PBE0-D3(BJ)//ωB97X-D3(BJ) run on H-loss channel forming GeF2⁻ in DEA to gaseous GeHF2 (remark: not checked against measurements) finished: thermochemical threshold energy at 0 K = 0.21 eV
ωB97M-V//ωB97X-D3(BJ) run on gas-phase ion-pair dissociation e⁻ + IrCl3(NH2) → IrCl2(NH2)⁺ + Cl⁻ + e⁻ (remark: not checked against measurements) finished: thermochemical threshold energy at 0 K = 7.42 eV
PBE0-D3(BJ)//ωB97X-D3(BJ) run on reaction CF3CH=CHCF3(g) + e⁻ → CF3CHCHCF2⁺(g) + F(g) + 2e⁻, parent molecule: (E)-1,1,1,4,4,4-hexafluoro-2-butene finished: thermochemical threshold energy at 0 K = 12.88 eV
B2GP-PLYP-D3(BJ)//ωB97X-D3(BJ) run on Cl-loss channel forming TiCl(NH2)2⁻ in DEA to gaseous TiCl2(NH2)2 (remark: not checked against measurements; a ground state's spin is unsure) finished: thermochemical threshold energy at 0 K = 3.89 eV
ωB97M-V//ωB97X-D3(BJ) run on gas-phase dissociative ionization e⁻ + c-Si5H10 → H9Si5⁺ (SMILES [SiH]1[SiH2][SiH2][SiH2][SiH2]1) + H + 2 e⁻, parent molecule: cyclopentasilane (remark: not checked against measurements) finished: thermochemical threshold energy at 0 K = 10.28 eV
B2GP-PLYP-D3(BJ)//ωB97X-D3(BJ) run on the gas-phase dissociative electron attachment e⁻ + EtCHO → CH3CH2CO + H⁻, parent molecule: propanal (remark: not checked against measurements) finished: thermochemical threshold energy at 0 K = 3.17 eV
B2GP-PLYP-D3(BJ)//ωB97X-D3(BJ) run on the gas-phase dissociative electron attachment e⁻ + CHF2CHF → CHF2CF⁻ + H, parent molecule: 1,2,2-trifluoroethyl radical (remark: not checked against measurements) finished: thermochemical threshold energy at 0 K = 2.60 eV
PBE0-D3(BJ)//ωB97X-D3(BJ) run on gas-phase ion-pair formation e⁻ + GeCl2(OMe) → GeCl2⁻ + OCH3⁺ (rearranged) + e⁻ (remark: not checked against measurements) finished: thermochemical threshold energy at 0 K = 7.50 eV
r2SCAN-D4//ωB97X-D3(BJ) run on gas-phase ion-pair formation e⁻ + 4-MeOC6H4NH2 → C7H7O⁺ (SMILES COc1cc[c]cc1) + NH2⁻ + e⁻, parent molecule: 4-methoxyaniline (remark: not checked against measurements; a ground state's spin is unsure) finished: thermochemical threshold energy at 0 K = 11.58 eV
PBE0-D3(BJ)//ωB97X-D3(BJ) run on the gas-phase dissociative ionization e⁻ + MoCl2(OH) → MoCl2 + OH⁺ + 2 e⁻ (remark: not checked against measurements) finished: thermochemical threshold energy at 0 K = 17.14 eV
PBE0-D3(BJ)//ωB97X-D3(BJ) run on the gas-phase dissociative electron attachment e⁻ + SnH(CF3) → Sn(CF3)⁻ + H (remark: not checked against measurements) finished: thermochemical threshold energy at 0 K = 0.79 eV
B2GP-PLYP-D3(BJ)//ωB97X-D3(BJ) run on fragmentation of a free Y(SH) molecule into Y⁺ + SH⁻ by inelastic electron scattering (remark: not checked against measurements; a ground state's spin is unsure) finished: thermochemical threshold energy at 0 K = 7.92 eV
r2SCAN-D4//ωB97X-D3(BJ) run on gas-phase DI process e⁻ + Zr(SH)3 → 2e⁻ + Zr(SH)2⁺ + SH (remark: not checked against measurements) finished: thermochemical threshold energy at 0 K = 10.74 eV
PBE0-D3(BJ)//ωB97X-D3(BJ) run on the gas-phase dissociative electron attachment e⁻ + TiCl3(NSi2H6) → TiCl2(NSi2H6)⁻ + Cl (remark: not checked against measurements) finished: thermochemical threshold energy at 0 K = 2.21 eV
r2SCAN-D4//ωB97X-D3(BJ) run on gas-phase ion-pair formation e⁻ + AlMeCl2 → AlCl2⁻ + CH3⁺ + e⁻ (remark: not checked against measurements) finished: thermochemical threshold energy at 0 K = 11.35 eV
B2GP-PLYP-D3(BJ)//ωB97X-D3(BJ) run on InHCl⁺ + H + 2e⁻ channel in electron ionization of gaseous InH2Cl (remark: not checked against measurements) finished: thermochemical threshold energy at 0 K = 10.20 eV